r2SCANh predicts that Be3Zn3S4Te2 (P3m1) (+0.75% biaxial strain in the (0001) plane) has a computed smallest valence-to-conduction band gap at the same k-point of 2.421 eV.

WC gives Ca3Al3Si2NbO14 (P321) a computed band-gap energy of 3.9 eV.

HSE12 predicts that C6H9N3S2 (P2_1) (biaxially strained by -2.4% in the (001) plane) has a computed smallest valence-to-conduction band gap at the same k-point of 3.134 eV and a reciprocal of the direction-averaged inverse hole effective mass of 2.604 m_0.

GGA-PBEsol gives CoMo2Ge (F-43m) a computed band-gap energy of 0.0 eV.

GGA-PBEsol predicts that AuCuTl2I6 (I4/mmm) (remark: doubtful: the gap is so narrow that the bands may be crossed or inverted) has a computed smallest valence-to-conduction band gap at the same k-point of 0.233 eV.

GGA-PBEsol gives MgRb2IBr3 (Immm) a formation enthalpy of -1.7 eV atom⁻¹.

LC-ωPBE predicts that zinc metagermanate (ZnGeO3) (P2_1/m) has a computed smallest valence-to-conduction band gap at the same k-point of 9.123 eV.

HSEsol gives CuZr3N (Cmcm) a volume of 16 Å³/atom.

GLLB-SC predicts that wolframite-type indium niobate (biaxially strained by +2% in the (001) plane) has a computed smallest valence-to-conduction band gap at the same k-point of 5.857 eV.

rev-vdW-DF2 predicts that Mo3VSe3Te5 (P3m1) (at 1.5 GPa) has a mean density of states in a window of roughly ±0.4 eV centred on EF of 0.223 states/eV per atom, a spin polarization near the Fermi level of -16.32 % and a maximum site-projected spin moment of 0.797 μB.

r²SCAN predicts that NpNa5O6 (C2/m) (biaxially strained by +0.75% in the (100) plane) has a longest O–X distance (X = first-shell neighbor) of 2.047 Å and an out-of-plane strain normal to (100) of -0.372 %.

SevenNet-0 (machine-learned potential) gives Al6RhCo (R3m) a formation enthalpy of -0.1 eV atom⁻¹.